Formula	Symmetry	System	Theory	Remark	Hole conductivity effective mass (directional harmonic mean) [m_0]
PbIn2SnO6	R-3	at p = 1.5 GPa	TM	doubtful	1.394